First-principles data

crystal	system	theory	remark	result
diamond cubic Si	gallium substitutional next to interstitial carbon, total spin moment of 0 μB in the +1 charge state and 1 μB in the 0 charge state, with a metastable structure in the +1 charge state	DFT-r2SCAN	one charge would lose its carrier to a band; this method missed its lab check	E(0/+) - E_VBM -0.20 eV; E_CBM - E(0/+) 0.98 eV
gaseous Li(dmae)	name: (2-dimethylaminoethoxo)lithium	ωB97X-D3(BJ)	-	vibrational zero-point energy 3.969 eV
clean Ir(111)	C atom (bonded to 3 H and C) of intact adsorbed EtOH, surface concentration Γ = 0.98 nm⁻²	RPBE ΔSCF on r2SCAN+rVV10 geometries	-	C 1s binding energy (referenced to the Fermi level, calibrated to one measured line) 284.44 eV
Sr-doped polar orthorhombic HfO2 (Pca2₁) with Sr on 3.12% of cation sites and charge-compensating vacancies on 1.56% of O sites	(111)-oriented film, ε = -1% (biaxial), one Hf31SrO63 special quasirandom structure, monodomain, x1 along the long cell axis, x3 along P referenced to fluorite	r2SCAN+rVV10	-	clamped-ion piezoelectric constant e33 0.58 C m⁻²; ionic contribution to the piezoelectric coefficient e33 -2.15 C m⁻²; frozen-ion elastic constant C33 451 GPa
beta-Si3N4	arsenic on the nitrogen site, charge -1, spin 1/2, on the N site with 3 Si at a mean 1.74 Å, about C1 symmetry, nucleus: N with 3 Si at 1.71 to 1.76 Å, 1.76 Å from the atom with the most spin	r2SCAN on HSE06 geometries	this charge is never the stable one	net spin within the atom's Voronoi cell 0.098 electrons
bare TaC(100)	-	r2SCAN+rVV10	-	d-band center of surface-layer Ta relative to the Fermi level 0.70 eV
wet-etch step in which liquid water breaks the Si-C bond of Si(CH2SiH3)F2-CH2SiH3 (cluster model for SiC or SiCO)	associative mechanism in pure water, 3 extra explicit H2O, alternative to the lowest-energy path found	r2SCAN-D4/SMD//B3LYP-D4	this method missed its lab check	Gibbs free energy barrier at 25 °C (largest rise from the reactants or any preceding minimum) 154.1 kJ/mol
TiO2:Zr (rutile, 1 Zr_Ti in 8 f.u.)	(101) layer lattice-matched to MoO2 by in-plane strain, P1 symmetry, axes labeled as in ideal rutile	DFT (LDA)	the same calculation in r2SCAN+rVV10 missed its lab check; for one orientation of the dopants; the cell is polar, so this may be a frozen ferroelectric's response; r2SCAN+rVV10 missed a lab check of how strain shifts anatase's soft mode; undoped rutile TiO2 comes out much too soft	soft-mode frequency along the a axis 46 cm⁻¹; ω_soft (E ∥ b) 46 cm⁻¹; frequency of the soft mode polarized along c 99 cm⁻¹; fractional soft-mode contribution to ε_ion along a 0.29; Δε_soft/ε_ion along b 0.24; relative contribution of the soft mode to the lattice dielectric constant along c 0.31
vitreous SrTiO3	reaction Ti-O + H2O → Ti-OH + H-O of one molecule with one Ti-O bond, attack on Ti in one TiO5 unit, breaking a representative 1.83 Å bond to O with 2 Ti and 2 Sr neighbors at 90°, 94° and 129° to that bond	transition-state theory on r2SCAN+rVV10	not checked against measurements; a learned potential made the glass; other bonds change too; includes the molecule's move from another atom, where it may react more easily; the attacked bond doesn't fully break; no tunnelling or back reaction	pre-exponential factor including the ZPE term at 25 °C (log10 of the value in s⁻¹) 13.8; pre-exponential factor including the ZPE term at 400 °C (log10 of the value in s⁻¹) 13.2; pre-exponential factor including the ZPE term at 900 °C (log10 of the value in s⁻¹) 13.0
non-crystalline In-Zn oxide of metal composition In:Zn = 1:1	O atom (bonded to 1 In and 3 Zn at 1.95 to 2.16 Å), pristine, quenched model 4	HSE06 on r2SCAN geometries	such values missed their lab check; a learned potential made the glass	C_Q(¹⁷O) 3.10 MHz
gaseous Ni(tmeda)Cl	tmeda: tetramethylethylenediamine	ωB97X-D3(BJ)	-	μ 9.25 D
monoclinic (P21/c) Hf0.5Zr0.5O2 with La on 6.25% of the cation sites and compensating vacancies on 1.56% of the O sites	clamped to the polar phase's (001) plane at +1% biaxial strain, in its own lowest orientation, one quasi-random Hf15Zr15La2O63 cell	r2SCAN+rVV10	-	average Born effective charge of La 4.31 e; average Born effective charge of Hf 5.15 e; average Born effective charge of Zr 5.22 e; average Born effective charge of O -2.61 e